Calculated properties

We ran BEEF-vdW on rev-vdW-DF2 geometries on an ordered monolayer of the phosphonic acid C11H25O4P (R-PO(OH)2 → RPO3H* + H*, R = 11-hydroxyundecyl, H* on a surface anion) on pristine (110) surface of rutile TiO$_{2}$ (2.61 molecules per nm², 1 per cell) (remark: this kind of calculation missed its lab check; sensitive to the slab's thickness; such changes were mostly too negative) and found that its WF shift vs. uncoated substrate (flat-band vacuum-level step) is -0.36 eV.

We ran DFT-PBEsol on interstitial F at the Si-terminated CoSi$_{2}$(111) ∥ Ta-terminated WC-prototype TaN(0001) coincidence interface (one solute atom per 0.86 nm², matched at 7:12 surface cells, rotated by 10.9°, TaN strained by -2.2% and -2.2%) (remark: not checked against measurements; an idealized interface, with no sites tried inside the TaN) and found that its segregation energy from its most stable form, which pushes one Co off its site into an interstice, in bulk CoSi2 (negative if bound) (most stable site) is -0.89 eV.

When S diffusion along the coincidence interface of Ir(111) with two sheets of graphene (matched at 13:16 surface cells, rotated by 13.9°, graphene strained by -0.5% and -0.5%) is calculated with RPBE+D4 (remark: the same calculation in r2SCAN missed its lab check; an idealized interface), the energy change on segregation from the lowest-energy site in bulk Ir (negative if energetically favourable) is -3.40 eV.

We ran ωB97M-V/SMD//B3LYP-D4 on the first intermediate in the aqueous cleavage of the Si-O bond of Si(OH)F2-OH by H2F3⁻ (3 further explicit waters, etchant at 1 mol/L, associative path; at this point: adduct) and found that its Wiberg bond order (WBO) of the silicon–oxygen bond to the leaving group is 0.68, its q$_{IAO}$(central Si) is 2.01 e and its net atomic charge of the leaving O from IAO population analysis is -0.88 e.

When an O atom (bonded to 1 H at 0.97 Å and 3 Al at 1.91 to 1.98 Å; bonded to the added H; 1.8 Å into the amorphous Al2O3 from the interface) at interstitial H (charge +1; 1.1 Å into the amorphous Al2O3 from the interface) in a stack of a-Al$_{2}$O$_{3}$/a-InGaZn$_{4}$O$_{7}$ stack is calculated with PBEsol ΔSCF on HSE06 geometries (remark: atoms' shifts narrowly missed their lab check; one small model of the interface), the ΔE$_{B}$(O 1s) referenced to the average line position inside the a-Al$_{2}$O$_{3}$ layer without the defect is 1.97 eV, the ΔE$_{init}$(O 1s) relative to the mean binding energy inside defect-free a-Al$_{2}$O$_{3}$ is 1.61 eV and the total minus initial-state O 1s BE shift, both measured from the mean line inside the amorphous Al$_{2}$O$_{3}$ with the defect absent is 0.36 eV.

We ran hybrid DFT (HSE06) on Fe on Y's site in cubic Y2O3 (Ia-3) (in its lowest form at each charge) (remark: the supercell may bias an open shell's anisotropy; not checked against measurements) and found that its minimum principal component of the elastic dipole tensor, charge state +1, Fermi level at the valence band maximum (positive for expansion) is -18.5 eV, its intermediate principal value of the elastic dipole tensor (positive = expansive) for charge state +1, Fermi level at the VBM is -11.9 eV and its P$_{max}$(q = +1, E$_{F}$ = E$_{VBM}$), largest eigenvalue of the elastic dipole tensor (positive = expansion) is -9.7 eV.

We ran PBEsol on HSE06 geometries on the yttrium–vacancy complex (Y$_{\mathrm{Al}}$–V$_{\mathrm{Al}}$) in wurtzite AlN (charge -1, spin 1, about Cs symmetry, nucleus: Al with 4 N at 1.87 to 1.89 Å, 1.88 Å from the atom with the most spin, mean of 2 alike) and found that its net spin within the atom's Voronoi cell is 0.006 electrons.

We ran transition-state theory on rev-vdW-DF2//r2SCAN+rVV10 on the etch step (*O)SiF3 + FNO(g) → *ONO + SiF4(g) (FNO breaking the last Si-O back bond; once the site has reacted with 1 HF) on hydroxylated α-quartz SiO$_{2}$(0001) (9.7 geminal silanols/nm²) (1.44 nm² cell) (remark: r2SCAN+rVV10 missed its lab check on barriers; a lower path may exist; this method's largest rise lies between other states) and found that its common logarithm of the rate constant in s⁻¹ at 25 °C for barrier crossing from an intermediate is -1.3.

When the reaction Si2H6(g) → SiH3* + SiH3* (dissociative adsorption) at the two atoms of one dimer (bare Ge and bare Ge) on Ge$_{0.875}$Sn$_{0.125}$(001) 2×1 surface with spectator H adatoms away from the reaction site, its in-plane lattice fixed to that of Ge (−1.9% strain) (2.56 nm² cell) is calculated with r2SCAN+rVV10 (remark: one random arrangement of the alloy), the distance between Si and Ge at the transition state, the shorter of two bonds the reaction forms is 2.81 Å, the TS bond distance Si-Ge, longer of the two bonds formed in the reaction is 3.39 Å, the transition-state interatomic distance of the Si–Si bond broken in the reaction is 2.49 Å and the lower-bound estimate of the transition structure's imaginary frequency is 108 cm^-1.

When an O vacancy next to 2 substitutional N on 2 neighboring O sites, near the interface of amorphous SiO$_{2}$ on amorphous InGaZnO$_{4}$ (0.8 Å into the amorphous InGaZnO4 from interface 1) is calculated with DFT (r2SCAN) (remark: one site in one model; shallow levels aren't counted; involves a charge at which two N have bonded as N2 or its anion; includes a wider rearrangement of the stack; its depth differs with its charge), the stable charge state at the VBM of amorphous InGaZnO$_{4}$ is 6 e.

We ran HSE06 at r2SCAN's lattice on the silver–hydrogen complex (Ag$_{\mathrm{Zn}}$–H$_{\mathrm{i}}$) in zincblende ZnS (F-43m) (charge 0, C3v symmetry, local vibrational mode: the highest of 4, mainly a stretch of S-H) and found that its ω$_{harm}$ (64-site cell, 1 k-point) is 2504 cm^-1.

When the band of the antisymmetric N-H stretch of hydrogen-bonded NH2 bonded to Si (one mode per cell) at the reacting site after the step N-H* + SiMe3(NMe2) → N-SiMe3* + HNMe2 on β-Si$_{3}$N$_{4}$(10-10) with 4.5 NH$_{2}$/nm² and 4.5 NH/nm² (1.3 nm² cell) is calculated with HSE06-D3(BJ) (remark: not checked against measurements; the product may have lower forms), the IR intensity per cell with the field normal to the surface is 8.5 km/mol.

We ran HSE06//r2SCAN+rVV10 on the reaction N(g) → N(surface) on initially clean Si(100)-p(2×2) with buckled dimers after adsorption of 6.8 N atoms per nm² (1.18 nm² cell) (remark: r2SCAN+rVV10 missed its lab check on metals; a rebuilt layer, which a real surface needn't reach) and found that its average reaction energy from zero to this coverage is -6.11 eV.

When Co(iPr-dad)2 adsorbed on Si-terminated CoSi2(111) precovered with 4.0 CH3 per nm² (1.49 nm² cell, iPr-dad: 1,4-diisopropyl-1,4-diazabutadiene) is calculated with optB88-vdW//rev-vdW-DF2 (remark: the same calculation in rev-vdW-DF2 missed its lab check on clean surfaces), the adsorption energy E$_{ads}$ (negative = bound) is -1.33 eV and the change in adsorbate binding energy from the clean surface (positive = weakened, negative = strengthened) is 0.37 eV.

We ran HSE06 ΔSCF on r2SCAN+rVV10 geometries on an I atom (in I3Sn; bonded to Sn, and to Zn of the surface; one of 2 alike) of the adsorbed product of the step O-H* + SnI4 → O-SnI3* + HI on hydroxylated wurtzite ZnO(0001), with 5.6 bridging OH per nm² (coverage 0.92 per nm²) (remark: not checked against measurements; the slab has an unscreened polarization field; the product may have lower forms) and found that its I 3d5/2 core-electron binding energy shift (ΔCEBE) relative to I bound to Sn in an isolated SnI$_{4}$ molecule is -3.38 eV.

When interstitial tungsten diffusion in bixbyite Sc$_{2}$O$_{3}$ (path: the lowest for long-range travel, charge +2) is calculated with DFT-PBEsol (remark: the supercell may bias an open shell's anisotropy; not checked against measurements), the ΔP$_{min}$, lowest principal value of the transition-state elastic dipole tensor less the orientational average of the ground-state one (P > 0 for expansion) is -15.2 eV, the middle eigenvalue of ΔP = P$_{saddle}$ − ⟨P$_{ground}$ state⟩, with ⟨ ⟩ the average over orientations (positive for lattice expansion) is -0.5 eV and the largest principal value of the saddle-point elastic dipole tensor relative to the orientationally averaged ground-state dipole tensor (positive for lattice expansion) is 6.7 eV.

When one impact of a neutral 25 eV He atom on bare W(100) (incident along the normal, on a line that passes 1.45 Å from W at the top and 1.35 Å from W 1.5 Å below the top, slab at 0 K) is calculated with r2SCAN+rVV10 on r2SCAN geometries (remark: not checked against measurements; a longer run might end differently; one trajectory, not a mean), the ΔE$_{lasting}$ = E(relaxed slab with He) + E(whatever left it, at rest) − E(untouched slab) − E(free He) is 6.02 eV.

We ran PBE0-D3(BJ)//ωB97X-D3(BJ) on the gas-phase ion-pair formation e⁻ + W(vtms)(CO)4 → W(vtms)(CO)3⁻ (rearranged) + CO⁺ + e⁻ (vtms: vinyltrimethylsilane) (remark: not checked against measurements) and found that its thermodynamic energy threshold E$_{thr}$ at 0 K is 14.06 eV.

When OH adsorbate on a clean IrO$_{2}$(110) substrate (coverage 0.83 per nm², intact) is calculated with r2SCAN+rVV10 (remark: this method missed its lab check; the program warned about an electronic state; the thin slab distorts), the adsorption energy (negative if bound) is -3.47 eV.

When substitutional Mn on the Ru site at the RuAl(110)/Ti(0001) coincidence interface (one solute atom per 1.26 nm², matched at 10:18 surface cells, rotated by 5.3°, Ti strained by -2.2% and -4.2%) is calculated with DFT (r2SCAN) (remark: not checked against measurements; an idealized interface, with no sites tried inside the Ti), the ΔE$_{seg}$ for the lowest-energy segregation site, bulk RuAl substitutional reference (negative = attractive) is 0.12 eV.

We ran DD-r2SCAN on the lithium–nitrogen complex (Li$_{\mathrm{Zn}}$–N$_{\mathrm{O}}$) in InGaZnO$_{4}$ (indium gallium zinc oxide) (P2/m) (with its cations ordered, on the O site with 2 Ga + 2 Zn neighbours at a mean 2.03 Å, net spin 1 μB at charge +3 and 2 μB at charge +2, in a metastable form at charge +3) (remark: it has rearranged away from the named sites; one charge is never the lowest (negative U); such values missed their lab check) and found that its vertical transition energy for radiative electron capture, initial charge state +3 is 2.12 eV and its vertical excitation energy from the VBM to the defect level, initial charge state +3 is 1.96 eV.

We ran DFT (r2SCAN) on the nitrogen–hydrogen complex (N$_{\mathrm{C}}$–H$_{\mathrm{i}}$) in 4H-SiC (in its lowest form at each charge) (remark: the pair may not be bound; not checked against measurements) and found that its minimum principal component of the elastic dipole tensor, charge state +2, Fermi level at the valence band maximum (positive for expansion) is -5.4 eV, its intermediate principal value of the elastic dipole tensor (positive = expansive) for charge state +2, Fermi level at the VBM is 0.0 eV and its P$_{max}$(q = +2, E$_{F}$ = E$_{VBM}$), largest eigenvalue of the elastic dipole tensor (positive = expansion) is 6.4 eV.

We ran hybrid DFT (HSE06) on N on O's site next to Ti on In's site in bixbyite In2O3 (Ia-3) (charge +1, spin 1/2, on the In site with 6 O at a mean 2.19 Å, about C1 symmetry, nucleus: In with 5 O at 2.14 to 2.22 Å and 1 N at 2.21 Å, 2.21 Å from the atom with the most spin) (remark: this charge is never the stable one) and found that its quadrupolar coupling constant C$_{Q}$ of ¹¹⁵In is 117 MHz, its nuclear quadrupole coupling asymmetry η is 0.72, its net spin within the atom's Voronoi cell is -0.006 electrons, its PAW-sphere s spin population of the atom is -0.006 electrons, its p contribution to the site's PAW-sphere spin magnetisation is -0.005 electrons and its N$_{d}$↑ − N$_{d}$↓ in the atom's PAW sphere is 0.001 electrons.

When polar orthorhombic (Pca21) ZrO$_{2}$ with La on 6.25% of the cation sites and compensating vacancies on 1.56% of the O sites (clamped to the polar phase's (001) plane at 0% biaxial strain, in its own lowest orientation, one quasi-random Zr30La2O63 cell) is calculated with DFT (r2SCAN) (remark: not checked against measurements), the shortest lattice parameter of the pseudocubic cell is 5.099 Å, the intermediate pseudo-cubic cell parameter is 5.144 Å and the longest pseudocubic axis is 5.317 Å.

We ran DFT (r2SCAN) on lattice diffusion of Pt in Rh (remark: this method missed its lab check) and found that its Q$_{d}$, including any defect formation is 3.60 eV.

When the arsenic–hydrogen complex (As$_{\mathrm{C}}$–H$_{\mathrm{i}}$) in cubic diamond (C) (net spin 1 μB at charge +1 and 0 μB at charge 0, in a metastable form at charge +1) is calculated with DD-r2SCAN (remark: the pair isn't bound at some charges; such values missed their lab check), the emission bandwidth at 0 K for electron capture by a center of charge +1 is 0.43 eV and the PL FWHM (0 K, hole capture, initial charge 0) is 0.37 eV.

We ran ωB97M-V/SMD//B3LYP-D4 on SiGe cluster model Ge(SiH$_{3}$)(OH)$_{2}$-H undergoing Ge-H oxidation by H$_{2}$O$_{2}$ in water (3 further explicit waters, etchant at 1 mol/L, an alternative to the lowest path found, one-step oxidation) (remark: this method missed its lab check; probably too high, as this functional overestimates saddles with a long O-O bond; ωB97M-V's barriers for Ge and SiGe are far above those from measured etch rates) and found that its largest free energy barrier at 25 °C measured from the reactants or any preceding minimum is 162.2 kJ/mol.

When rhodium incorporated on the aluminum sublattice in alpha-Al$_{2}$O$_{3}$ (charge -1, spin 1/2, about C1 symmetry, nucleus: O with 3 Al at 1.82 to 1.98 Å and 1 Rh at 2.07 Å, 2.07 Å from the atom with the most spin) is calculated with PBEsol on HSE06 geometries, the isotropic ¹⁷O HFCC is -14.3 MHz, the anisotropic ¹⁷O hyperfine coupling constant b (A∥ = a + 2b) is -2.89 MHz, the ¹⁷O C$_{Q}$ is 2.58 MHz and the net spin within the atom's Voronoi cell is 0.014 electrons.

We ran rev-vdW-DF2 on adsorbed AlH(CH$_{3}$) on an Al$_{3}$Sc(111) surface terminated by aluminum and scandium and already carrying 2.5 acetylacetonate ligands per square nanometer (2.03 nm² cell, acac: acetylacetonate) (remark: this method missed its lab check on clean surfaces) and found that its formation energy with respect to solid Al and gas-phase CH$_{4}$ is -0.59 eV.

We ran r2SCAN+rVV10 on OH adsorbate on a clean InAs(110) substrate (coverage 0.64 per nm², intact) and found that its shortest O-In bond length between adsorbate and surface is 2.20 Å and its largest-magnitude change in O-H bond length on adsorption (signed) is -0.001 Å.

We ran B3LYP-D4/C-PCM with no outer waters on [Ba(C$_{3}$H$_{2}$O$_{4}$)(H$_{2}$O)$_{8}$] in water (tricapped trigonal prismatic, singlet, ligand bound by 1 carboxyl O; ligand, in any protonation state: malonate) and found that its length of the O–H bond to the most positive H atom is 0.970 Å, its zero-point vibrational energy (ZPVE) is 631.8 kJ/mol and its coordination number of the Ba center is 9.

When an O vacancy carrying 2 added H near the interface of an Al$_{2}$O$_{3}$ layer on Ga-terminated GaAs(001) (0.1 Å into the amorphous Al2O3 from interface 1, the upper cation-terminated (001) face of GaAs against Al2O3) is calculated with DFT (r2SCAN) (remark: one site in one model; one charge is only metastable; the passivant doesn't stay bonded at the defect; includes a wider rearrangement of the stack; the same calculation in HSE06 missed its lab check), the E$_{t}$ − E$_{v}$ (+3/+2), GaAs is -0.24 eV.